{"formula": "monoclinic SrCr₃(P₂O₇)₂", "sg": "P2₁/c, No. 14", "xc": "r2SCAN+U", "formation energy [eV/atom]": -2.5}
{"formula": "monoclinic ZrTa₅C₅", "sg": "C2/m, No. 12", "xc": "PBEsol", "formation energy [eV/atom]": -0.7}
{"formula": "cubic MgMo₂O₇", "sg": "Pa3̄, No. 205", "xc": "r2SCAN+U", "formation energy [eV/atom]": -2.2}
{"formula": "monoclinic Ca₄Nb₂O₉", "sg": "P2₁/c, No. 14", "xc": "HSE06", "formation energy [eV/atom]": -3.1}
{"formula": "FeVO₄-I", "xc": "r2SCAN+U", "formation energy [eV/atom]": -2.1, "measured": "formation enthalpy = -277.72 kcal/mol (298 K)"}
{"formula": "LaAgSi2", "sg": "Cmcm", "xc": "r2SCAN", "formation energy [eV/atom]": -0.6}
{"formula": "tetragonal Li₂MgZrO₄", "sg": "I4̄m2, No. 119", "xc": "HSE06", "formation energy [eV/atom]": -2.8}
{"formula": "orthorhombic Gd₂GaSbO₇", "sg": "Imma, No. 74", "xc": "r2SCAN", "formation energy [eV/atom]": -2.8}
{"formula": "hexagonal ScZr₃", "sg": "P6₃/mmc, No. 194", "xc": "r2SCAN", "formation energy [eV/atom]": 0.0}
{"formula": "monoclinic Ba₃PdIn₂", "sg": "C2/c, No. 15", "xc": "r2SCAN", "formation energy [eV/atom]": -0.5}
{"formula": "orthorhombic HfSi", "sg": "Cmcm, No. 63", "xc": "r2SCAN", "formation energy [eV/atom]": -0.9, "measured": "HfSi (Pnma): formation enthalpy = -142 kJ/mol (298 K)"}
{"formula": "tetragonal Li₂CaSiS₄", "sg": "I4̄2m, No. 121", "xc": "r2SCAN", "formation energy [eV/atom]": -1.5}